Task: estimate the DFT-r2SCAN result for La2PN (space group P2/c).
Answer: average frequency weighted by the La partial VDOS 117 cm-1, average frequency weighted by the P partial VDOS 226 cm-1 and average frequency weighted by the N partial VDOS 327 cm-1

Task: estimate the r2SCAN+rVV10 result for K2Cd2OSe2 (space group C2/m).
Answer: average frequency weighted by the K partial VDOS 113 cm-1, average frequency weighted by the Cd partial VDOS 110 cm-1, average frequency weighted by the O partial VDOS 300 cm-1 and average frequency weighted by the Se partial VDOS 125 cm-1

Task: estimate the DFT-r2SCAN result for kukharenkoite-(La) (Ba2La(CO3)3F).
Answer: average frequency weighted by the Ba partial VDOS 100 cm-1, average frequency weighted by the La partial VDOS 135 cm-1, average frequency weighted by the C partial VDOS 1007 cm-1, average frequency weighted by the O partial VDOS 488 cm-1 and average frequency weighted by the F partial VDOS 217 cm-1

Q: What does DFT-r2SCAN give for BiMgMnO6 (space group P-1)?
A: The average frequency weighted by the Bi partial VDOS is 134 cm-1, the average frequency weighted by the Mg partial VDOS is 268 cm-1, the average frequency weighted by the Mn partial VDOS is 318 cm-1 and the average frequency weighted by the O partial VDOS is 423 cm-1.

Q: What does DFT-r2SCAN give for CuAl2Cr3Se8 (space group R3m)?
A: The average frequency weighted by the Cu partial VDOS is 126 cm-1, the average frequency weighted by the Al partial VDOS is 278 cm-1, the average frequency weighted by the Cr partial VDOS is 226 cm-1 and the average frequency weighted by the Se partial VDOS is 161 cm-1.

Q: What does r2SCAN+rVV10 give for beta-tellurium(I) iodide (space group C2/m)?
A: The average frequency weighted by the Te partial VDOS is 98 cm-1 and the average frequency weighted by the I partial VDOS is 69 cm-1.

Task: estimate the DFT-r2SCAN result for zinc-blende beryllium monosulfide.
Answer: average frequency weighted by the Be partial VDOS 512 cm-1 and average frequency weighted by the S partial VDOS 300 cm-1

Q: What does r2SCAN+U give for CoMnWO6 (space group P-31c)?
A: The average frequency weighted by the Co partial VDOS is 182 cm-1, the average frequency weighted by the Mn partial VDOS is 337 cm-1, the average frequency weighted by the W partial VDOS is 172 cm-1 and the average frequency weighted by the O partial VDOS is 480 cm-1.

Q: What does DFT-r2SCAN give for ErAgPb (space group P-62m)?
A: The average frequency weighted by the Er partial VDOS is 86 cm-1, the average frequency weighted by the Ag partial VDOS is 89 cm-1 and the average frequency weighted by the Pb partial VDOS is 91 cm-1.

Q: What does DFT-r2SCAN give for IrPTe (space group P21/c)?
A: The average frequency weighted by the Ir partial VDOS is 151 cm-1, the average frequency weighted by the P partial VDOS is 354 cm-1 and the average frequency weighted by the Te partial VDOS is 163 cm-1.

Task: estimate the r2SCAN+U+rVV10 result for Sr4Mn3O8Cl2 (space group I4/mmm).
Answer: average frequency weighted by the Sr partial VDOS 142 cm-1, average frequency weighted by the Mn partial VDOS 301 cm-1, average frequency weighted by the O partial VDOS 390 cm-1 and average frequency weighted by the Cl partial VDOS 176 cm-1

Task: estimate the DFT-r2SCAN result for Ta2S3 (space group P6322).
Answer: centroid of the phonon DOS 254 cm-1, equivalent Debye temperature for the first phonon frequency moment 488 K, largest gap in the phonon spectrum 111 cm-1, zero-point energy 47.3 meV per atom and specific heat at constant volume at 298 K 0.236 J/(g K)

Task: estimate the DFT-r2SCAN result for Ba3Sc2O6 (space group I4/mmm).
Answer: average frequency weighted by the Ba partial VDOS 105 cm-1, average frequency weighted by the Sc partial VDOS 304 cm-1 and average frequency weighted by the O partial VDOS 336 cm-1

Task: estimate the DFT-r2SCAN result for LaAg2Si2 (space group I4/mmm).
Answer: average frequency weighted by the La partial VDOS 108 cm-1, average frequency weighted by the Ag partial VDOS 101 cm-1 and average frequency weighted by the Si partial VDOS 266 cm-1

Task: estimate the DFT-r2SCAN result for Li3P7 (trilithium heptaphosphide) (space group P212121).
Answer: average frequency weighted by the Li partial VDOS 264 cm-1 and average frequency weighted by the P partial VDOS 283 cm-1

Task: estimate the DFT-r2SCAN result for Ca2PtGaO6 (space group P21/c).
Answer: centroid of the phonon DOS 338 cm-1, equivalent Debye temperature for the first phonon frequency moment 648 K, largest gap in the phonon spectrum 69 cm-1, zero-point energy 62.8 meV per atom and specific heat at constant volume at 298 K 0.445 J/(g K)

Task: estimate the DFT-r2SCAN result for epsilon-tantalum(III) nitride (space group P-62m).
Answer: average frequency weighted by the Ta partial VDOS 185 cm-1 and average frequency weighted by the N partial VDOS 615 cm-1

Task: estimate the DFT-r2SCAN result for Nb2C (niobium hemicarbide) (space group P-3m1).
Answer: average frequency weighted by the Nb partial VDOS 207 cm-1 and average frequency weighted by the C partial VDOS 589 cm-1

Task: estimate the DFT-r2SCAN result for YCuS2 (space group P2/m).
Answer: average frequency weighted by the Y partial VDOS 150 cm-1, average frequency weighted by the Cu partial VDOS 108 cm-1 and average frequency weighted by the S partial VDOS 248 cm-1

Q: What does DFT-r2SCAN give for LiGdP4O12 (lithium gadolinium tetraphosphate) (space group C2/c)?
A: The average frequency weighted by the Li partial VDOS is 397 cm-1, the average frequency weighted by the Gd partial VDOS is 129 cm-1, the average frequency weighted by the P partial VDOS is 644 cm-1 and the average frequency weighted by the O partial VDOS is 533 cm-1.

Q: What does DFT-r2SCAN give for HoBi2O4Cl (space group P4/mmm)?
A: The average frequency weighted by the Ho partial VDOS is 128 cm-1, the average frequency weighted by the Bi partial VDOS is 117 cm-1, the average frequency weighted by the O partial VDOS is 401 cm-1 and the average frequency weighted by the Cl partial VDOS is 118 cm-1.

Task: estimate the r2SCAN+rVV10 result for BiMnSe3 (space group P21/m).
Answer: average frequency weighted by the Bi partial VDOS 71 cm-1, average frequency weighted by the Mn partial VDOS 167 cm-1 and average frequency weighted by the Se partial VDOS 119 cm-1

Task: estimate the DFT-r2SCAN result for Ti3O3N2 (space group Cmc21).
Answer: average frequency weighted by the Ti partial VDOS 297 cm-1, average frequency weighted by the O partial VDOS 438 cm-1 and average frequency weighted by the N partial VDOS 523 cm-1

Task: estimate the DFT-r2SCAN result for Ba2AgTeO6 (space group I4/m).
Answer: average frequency weighted by the Ag partial VDOS 145 cm-1, average frequency weighted by the Ba partial VDOS 100 cm-1, average frequency weighted by the Te partial VDOS 243 cm-1 and average frequency weighted by the O partial VDOS 369 cm-1

Q: What does r2SCAN+rVV10 give for MgCdTe2 (space group P-4m2)?
A: The average frequency weighted by the Mg partial VDOS is 228 cm-1, the average frequency weighted by the Cd partial VDOS is 94 cm-1 and the average frequency weighted by the Te partial VDOS is 100 cm-1.

Task: estimate the DFT-r2SCAN result for SrLaCuGaO5 (space group Cm).
Answer: average frequency weighted by the Sr partial VDOS 145 cm-1, average frequency weighted by the La partial VDOS 125 cm-1, average frequency weighted by the Cu partial VDOS 229 cm-1, average frequency weighted by the Ga partial VDOS 247 cm-1 and average frequency weighted by the O partial VDOS 381 cm-1

Task: estimate the r2SCAN+U result for CuCrF6 (space group R-3).
Answer: average frequency weighted by the Cu partial VDOS 263 cm-1, average frequency weighted by the Cr partial VDOS 339 cm-1 and average frequency weighted by the F partial VDOS 321 cm-1

Task: estimate the r2SCAN+rVV10 result for Na2Al2TeS3 (space group C2).
Answer: average frequency weighted by the Na partial VDOS 144 cm-1, average frequency weighted by the Al partial VDOS 322 cm-1, average frequency weighted by the Te partial VDOS 98 cm-1 and average frequency weighted by the S partial VDOS 237 cm-1

Task: estimate the r2SCAN+rVV10 result for AgIn4AlSe8 (space group P-42m).
Answer: average frequency weighted by the Ag partial VDOS 74 cm-1, average frequency weighted by the In partial VDOS 122 cm-1, average frequency weighted by the Al partial VDOS 305 cm-1 and average frequency weighted by the Se partial VDOS 144 cm-1

Q: What does DFT-r2SCAN give for CaO2 (calcium dioxide) (space group Pna21)?
A: The average frequency weighted by the Ca partial VDOS is 233 cm-1 and the average frequency weighted by the O partial VDOS is 384 cm-1.

Q: What does r2SCAN+rVV10 give for 3R-zirconium(II) chloride?
A: The average frequency weighted by the Zr partial VDOS is 197 cm-1 and the average frequency weighted by the Cl partial VDOS is 227 cm-1.

Task: estimate the r2SCAN+U result for NiCo(TeO3)2 (space group C2).
Answer: average frequency weighted by the Ni partial VDOS 215 cm-1, average frequency weighted by the Co partial VDOS 203 cm-1, average frequency weighted by the Te partial VDOS 174 cm-1 and average frequency weighted by the O partial VDOS 425 cm-1